Computed values

## bare MgO(100), ordered monolayer of the alcohol C8H18O (R-OH → RO* + H*, R = octyl, H* on a surface anion), 3.25 molecules per nm², 2 per cell
r2SCAN+rVV10 on rev-vdW-DF2 geometries results
remark: not checked against measurements; protons moved, so the layer isn't quite the equation's product
reaction energy per molecule (from the uncoated surface and the gas, negative if favourable): -1.40 eV

## pristine W(110), ordered monolayer of the carboxylic acid C12H22O2 (R-COOH → RCOO* + ½ H2, R = undec-10-enyl), surface density 4.04 molecules per nm², 2 in each cell
r2SCAN+rVV10 on rev-vdW-DF2 geometries results
remark: not checked against measurements; a carboxylate has bent over, and binds through its carbon too
reaction energy per molecule (from the uncoated surface and the gas, negative if favourable): -3.15 eV